Calculated properties

Calculations on the (101) surface of Ti6CBi2 (space group I4/mmm) (4.8 Å film) with WC yield a mean density of states in a window of roughly ±0.2 eV centred on E$_F$ of 1.269 states/eV per atom.